Calculated properties

formula & symmetry & case & method & remark & result \\
\hline
α-cristobalite SiO$_{2}$ (101) with silanol number α$_{OH}$ = 4.9 nm⁻² (single silanols) & - & surface O atom (bonded to Si, and to Hf of the adsorbate; 0.4 Å below the adsorbate-free surface's top heavy atom) beside the adsorbed product of the step O-H* + Hf(OEt)4 → O-Hf(OEt)3* + EtOH, coverage 0.61 per nm² & r2SCAN on r2SCAN+rVV10 geometries & the product may have lower forms & ground-state partial charge on O from Bader analysis -1.48 e; Bader atomic charge q(O) in the core-hole final state, hole charge counted -0.84 e \\
clean α-Al$_{2}$O$_{3}$(0001) surface & - & surface O atom (bonded to 2 Al, and to Si of the adsorbate; 0.4 Å above the adsorbate-free surface's top heavy atom) beside reacted SiMe3(OMe) (split into C3H9OSi (on Al and O) and CH3 (on Al)), coverage 0.73 per nm² & r2SCAN on r2SCAN+rVV10 geometries & other products may be lower & ground-state partial charge on O from Bader analysis -1.67 e; Bader atomic charge q(O) in the core-hole final state, hole charge counted -0.97 e \\
bare NiAl(110) & - & O atom (bonded to H and C) of intact adsorbed acetic acid, coverage 1.08 per nm² & r2SCAN on r2SCAN+rVV10 geometries & at best metastable, as a reacted form is lower & ground-state partial charge on O from Bader analysis -1.24 e; Bader atomic charge q(O) in the core-hole final state, hole charge counted -0.79 e; increase in the adsorbate's Bader electron population with the core hole (an overestimate of the charge transfer) 0.72 \\
β-Si3N4(0001) with 6.0 NH2 and 6.0 NH per nm² & - & O atom (in C6O6W; bonded to C, and to Si of the surface) of reacted W(CO)6 (turned into C6H2NO6W (with NH2 from the slab, on Si)), coverage 0.67 per nm² & r2SCAN on r2SCAN+rVV10 geometries & other products may be lower & ground-state partial charge on O from Bader analysis -1.42 e; Bader atomic charge q(O) in the core-hole final state, hole charge counted -0.84 e; increase in the adsorbate's Bader electron population with the core hole (an overestimate of the charge transfer) 0.25 \\
Ru(0001) with one hcp-bound O atom per four top-layer Ru atoms (2×2 periodicity) & - & O atom (bonded to 2 H, and to Ru of the surface) of intact adsorbed H2O, coverage 0.99 per nm² & r2SCAN on r2SCAN+rVV10 geometries & - & ground-state partial charge on O from Bader analysis -1.23 e; Bader atomic charge q(O) in the core-hole final state, hole charge counted -0.95 e; increase in the adsorbate's Bader electron population with the core hole (an overestimate of the charge transfer) 0.38 \\
monoclinic hafnium oxide & - & interstitial hydrogen atom neighboring a titanium substitutional on hafnium, charge +1 & DFT (r2SCAN) & - & average Bader charge of 2 O atoms 3.0 Å from the defect center -1.31 e; q$_{Bader}$(O) for one atom 3.1 Å from the defect center -1.31 e; q$_{Bader}$(Hf) for one atom 3.2 Å from the defect center 2.65 e; q$_{Bader}$(O) for one atom 3.3 Å from the defect center -1.29 e; q$_{Bader}$(Hf) for one atom 3.4 Å from the defect center 2.64 e; q$_{Bader}$(O) for one atom 3.7 Å from the defect center -1.35 e \\
HfZrO4 & Pc & Mg on Hf's site next to N on O's site, polar orthorhombic phase, Hf and Zr in alternate (001) planes, charge +3, on the O site with 2 Hf at 2.04 to 2.13 Å and 1 Zr at 2.17 Å, atom: O with 1 N at 1.27 Å, 1 Mg at 2.16 Å and 1 Zr at 2.43 Å, 1.3 Å from the defect & DFT (r2SCAN) & - & ground-state q$_{Bader}$(O) -0.69 e; Bader charge difference Δq of O (defective minus pristine crystal) 0.63 e \\
clean m-ZrO$_{2}$($\bar{1}$11) & - & O atom (bonded to H and C, and to Zr of the surface; donating an H bond to O) of intact adsorbed acetylacetone (enol), coverage 0.75 per nm² & r2SCAN on r2SCAN+rVV10 geometries & at best metastable, as a reacted form is lower & ground-state partial charge on O from Bader analysis -1.22 e; Bader atomic charge q(O) in the core-hole final state, hole charge counted -0.79 e; increase in the adsorbate's Bader electron population with the core hole (an overestimate of the charge transfer) 0.25 \\
bare Ir(111) & - & O atom (bonded to H and O, and to Ir of the surface) of intact adsorbed H2O2, coverage 0.98 per nm² & r2SCAN on r2SCAN+rVV10 geometries & at best metastable, as a reacted form is lower & ground-state partial charge on O from Bader analysis -0.66 e; Bader atomic charge q(O) in the core-hole final state, hole charge counted -0.55 e; increase in the adsorbate's Bader electron population with the core hole (an overestimate of the charge transfer) 0.73 \\
Si(100)(2×1) with 0.5 ML OH and 0.5 ML H paired on each dimer, with OH confined to one side of the row & - & surface O atom (bonded to Si, and to Hf of the adsorbate; level with the adsorbate-free surface's top heavy atom; one of 2 alike) beside the adsorbed product of the step O-H* + O-HfCl3* → (O)2HfCl2* + HCl (earlier: HfCl4 binds at O-H and loses Cl as HCl), coverage 0.85 per nm² & r2SCAN on r2SCAN+rVV10 geometries & the product may have lower forms & ground-state partial charge on O from Bader analysis -1.42 e; Bader atomic charge q(O) in the core-hole final state, hole charge counted -0.84 e \\
bare TiN(100) & - & O atom (bonded to C, and to Ti of the surface) of intact adsorbed acetic acid, coverage 0.86 per nm² & r2SCAN on r2SCAN+rVV10 geometries & - & ground-state partial charge on O from Bader analysis -1.25 e; Bader atomic charge q(O) in the core-hole final state, hole charge counted -0.77 e; increase in the adsorbate's Bader electron population with the core hole (an overestimate of the charge transfer) 0.77 \\
bare (110) face of RuO$_{2}$ & - & surface O atom (bonded to 2 Ru; level with the surface's top heavy atom; one of 6 alike) & r2SCAN on r2SCAN+rVV10 geometries & - & ground-state partial charge on O from Bader analysis -0.74 e; Bader atomic charge q(O) in the core-hole final state, hole charge counted -0.61 e \\